First-principles data

According to r²SCAN, the (010) surface of Sr2LuNbO6 (space group P21/c) (8.7 Å film) has an electron affinity χ of 2.50 eV. At the HSE06 level, Mg3N2 (10-10) (space group P6_3/mmc) (film thickness 12.0 Å) shows an electron affinity χ of 2.65 eV.